First-principles data

At the r2SCAN meta-GGA level, an O atom (bonded to 2 Ga and 2 Zn; 3.10 Å from the defect) at an O vacancy (charge +2; the missing O was bonded to 1 Ga and 2 Zn; nearest metals Zn at 1.9 Å, Ga at 2.4 Å, Zn at 2.4 Å, Ga at 2.7 Å and Zn at 2.8 Å) in non-crystalline Ga-Zn oxide of metal composition Ga:Zn = 1:1 (remark: such values missed their lab check; a learned potential made the glass) shows a ¹⁷O quadrupolar coupling constant C_Q of -2.26 MHz and a η (EFG) of 0.84.
According to HSE06 on r²SCAN geometries, an O atom (bonded to 1 In and 2 Ga; 2.88 Å from the defect) at an O vacancy holding one H (charge -1; as H on metal; the missing O was bonded to 1 In, 1 Ga and 1 Zn; nearest metals Ga at 1.5 Å, In at 1.8 Å, Zn at 2.1 Å, In at 3.6 Å and In at 3.6 Å) in amorphous mixed oxide of indium, gallium and zinc in the atomic proportions 2:1:1 (remark: such values missed their lab check; a learned potential made the glass; it may ionize in a larger cell; metals trap two of the electrons, and in HSE06 such forms are almost never as stable as charge +1) has a ¹⁷O quadrupolar coupling constant C_Q of 5.44 MHz.
At the HSE06 on r²SCAN geometries level, an O atom (bonded to 3 In and 1 Zn; 3.19 Å from the defect) at an O vacancy (charge 0; the missing O was bonded to 1 In and 3 Zn; nearest metals Zn at 1.6 Å, In at 1.6 Å, Zn at 2.2 Å, Zn at 2.8 Å and In at 3.3 Å) in non-crystalline In-Zn oxide of metal composition In:Zn = 1:2 (remark: such values missed their lab check; a learned potential made the glass; it may ionize in a larger cell; the sign means little, as η is near 1) shows a ¹⁷O quadrupolar coupling constant C_Q of 2.46 MHz.
According to LAK on r²SCAN geometries, an O atom (bonded to 1 In and 2 Ga; 2.90 Å from the defect) at an O vacancy holding one H (charge -1; as H on metal; the missing O was bonded to 1 In and 2 Ga; nearest metals Ga at 1.8 Å, Ga at 2.0 Å, In at 2.4 Å, Ga at 2.8 Å and In at 3.1 Å) in amorphous In-Ga oxide (In:Ga = 2:1) (remark: such values missed their lab check; a learned potential made the glass; it may ionize in a larger cell; metals trap two of the electrons, and in HSE06 such forms are almost never as stable as charge +1) has a ¹⁷O quadrupolar coupling constant C_Q of 4.63 MHz.
According to r2SCAN meta-GGA, an O atom (bonded to 2 In and 1 Zn; 3.32 Å from the defect) at an O vacancy with one H 2.5 Å away (charge -1; as H on metal; the missing O was bonded to 4 In; the metals nearest to the vacant site are In at 1.9 Å, In at 2.0 Å, In at 2.5 Å, In at 2.7 Å and Ga at 3.6 Å) in low-density amorphous InGaZnO4 (5.53 g/cm³) (remark: such values missed their lab check; a learned potential made the glass; metals trap two of the electrons, and in HSE06 such forms are almost never as stable as charge +1; includes a lasting rearrangement of the glass) has a ¹⁷O quadrupolar coupling constant C_Q of 4.65 MHz and a η (EFG) of 0.07.
At the r2SCAN meta-GGA level, an O atom (bonded to 3 Ga; 3.28 Å from the defect) at interstitial H (charge -1; as a hydroxyl; nearest metals Ga at 2.3 Å, Ga at 2.5 Å, In at 2.6 Å, Ga at 2.6 Å and In at 2.9 Å) in non-crystalline In-Ga oxide of metal composition In:Ga = 1:1 (remark: such values missed their lab check; a learned potential made the glass; metals trap two of the electrons, and in HSE06 such forms are almost never as stable as charge +1; includes a lasting rearrangement of the glass) shows a ¹⁷O quadrupolar coupling constant C_Q of 5.32 MHz and a η (EFG) of 0.57.
At the LAK on r²SCAN geometries level, an O atom (neighbours Ga at 1.81 Å (which has 4 O), Zn at 2.00 Å (4 O), In at 2.08 Å (5 O); 2.46 Å from the defect) at an O vacancy (charge +2; the missing O was bonded to 1 In, 1 Ga and 1 Zn; nearest metals In at 2.2 Å, Ga at 2.5 Å, Zn at 2.7 Å, Zn at 2.7 Å and In at 3.5 Å) in amorphous In-Ga-Zn oxide (In:Ga:Zn = 3:2:1) (remark: such values missed their lab check; a learned potential made the glass) shows a ¹⁷O quadrupolar coupling constant C_Q of 4.74 MHz and a η (EFG) of 0.31.
At the LAK on r²SCAN geometries level, an O atom (bonded to 1 In and 2 Ga; 3.39 Å from the defect) at interstitial H (charge +1; as a hydroxyl; nearest metals Ga at 2.5 Å, Ga at 2.6 Å, Ga at 2.6 Å, Zn at 2.7 Å and In at 2.8 Å) in amorphous mixed oxide of indium, gallium and zinc in the atomic proportions 2:3:1 (remark: such values missed their lab check; a learned potential made the glass) shows a ¹⁷O quadrupolar coupling constant C_Q of 5.47 MHz.
At the r2SCAN meta-GGA level, an O atom (bonded to 1 In, 1 Ga and 1 Zn; 1.75 Å from the defect) at interstitial H (charge -1; as a hydroxyl; nearest metals Zn at 2.5 Å, Ga at 2.7 Å, In at 2.7 Å, Zn at 2.7 Å and In at 2.9 Å) in amorphous In-Ga-Zn oxide (In:Ga:Zn = 3:1:1) (remark: such values missed their lab check; a learned potential made the glass; it may ionize in a larger cell; metals trap two of the electrons, and in HSE06 such forms are almost never as stable as charge +1) shows a ¹⁷O quadrupolar coupling constant C_Q of 3.73 MHz and a η (EFG) of 0.63.
At the HSE06 on r²SCAN geometries level, an O atom (bonded to 2 In and 2 Zn; 3.75 Å from the defect) at an O vacancy holding one H (charge -1; as H on metal; the missing O was bonded to 2 In and 2 Zn; nearest metals Zn at 1.8 Å, In at 1.8 Å, Zn at 2.3 Å, In at 2.3 Å and Zn at 3.3 Å) in non-crystalline In-Zn oxide of metal composition In:Zn = 2:1 (remark: such values missed their lab check; a learned potential made the glass; the structure isn't a minimum in HSE06; it may ionize in a larger cell; metals trap two of the electrons, and in HSE06 such forms are almost never as stable as charge +1) shows a ¹⁷O quadrupolar coupling constant C_Q of 2.54 MHz.
According to HSE06 on r²SCAN geometries, an O atom (bonded to 1 Ga and 3 Zn; 3.02 Å from the defect) at interstitial H (charge +1; as a hydroxyl; nearest metals Zn at 2.4 Å, Ga at 2.4 Å, Zn at 2.5 Å, Zn at 2.7 Å and Ga at 2.9 Å) in non-crystalline Ga-Zn oxide of metal composition Ga:Zn = 1:2 (remark: such values missed their lab check; a learned potential made the glass; the sign means little, as η is near 1) has a ¹⁷O quadrupolar coupling constant C_Q of -2.65 MHz.
At the LAK on r²SCAN geometries level, an O atom (bonded to 1 In, 1 Ga and 1 Zn at 1.85 to 2.04 Å) in amorphous mixed oxide of indium, gallium and zinc in the atomic proportions 1:4:1 (pristine, quenched model 6) (remark: such values missed their lab check; a learned potential made the glass) shows a ¹⁷O quadrupolar coupling constant C_Q of 4.28 MHz.
According to LAK on r²SCAN geometries, an O atom (bonded to 1 In and 2 Ga at 1.82 to 2.05 Å) in amorphous mixed oxide of indium, gallium and zinc in the atomic proportions 1:2:1 (pristine, quenched model 7) (remark: such values missed their lab check; a learned potential made the glass) has a ¹⁷O quadrupolar coupling constant C_Q of 3.49 MHz.
According to r2SCAN meta-GGA, an O atom (bonded to 3 In and 1 Zn; 3.31 Å from the defect) at an O vacancy with one H 2.5 Å away (charge -1; as H on metal; the missing O was bonded to 1 In and 3 Zn; the metals nearest to the vacant site are Zn at 1.5 Å, Zn at 1.7 Å, In at 2.1 Å, Zn at 2.1 Å and Zn at 3.1 Å) in non-crystalline In-Zn oxide of metal composition In:Zn = 1:3 (remark: such values missed their lab check; a learned potential made the glass; it may ionize in a larger cell; metals trap two of the electrons, and in HSE06 such forms are almost never as stable as charge +1) has a ¹⁷O quadrupolar coupling constant C_Q of -1.57 MHz and a η (EFG) of 0.54.
At the r2SCAN meta-GGA level, an O atom (bonded to 1 In, 1 Ga and 2 Zn; 3.87 Å from the defect) at interstitial H (charge -1; as a hydroxyl; nearest metals Zn at 2.4 Å, Ga at 2.4 Å, In at 2.6 Å, In at 2.8 Å and Zn at 3.0 Å) in amorphous mixed oxide of indium, gallium and zinc in the atomic proportions 2:1:3 (remark: such values missed their lab check; a learned potential made the glass; metals trap two of the electrons, and in HSE06 such forms are almost never as stable as charge +1) shows a ¹⁷O quadrupolar coupling constant C_Q of -2.09 MHz and a η (EFG) of 0.86.
At the r2SCAN meta-GGA level, an O atom (bonded to 1 In, 1 Ga and 1 Zn; 2.65 Å from the defect) at an O vacancy (charge 0; the missing O was bonded to 2 In, 1 Ga and 1 Zn; nearest metals Zn at 1.7 Å, Ga at 2.0 Å, In at 2.4 Å, In at 2.6 Å and Ga at 3.2 Å) in amorphous mixed oxide of indium, gallium and zinc in the atomic proportions 4:1:1 (remark: such values missed their lab check; a learned potential made the glass) shows a ¹⁷O quadrupolar coupling constant C_Q of 5.67 MHz and a η (EFG) of 0.48.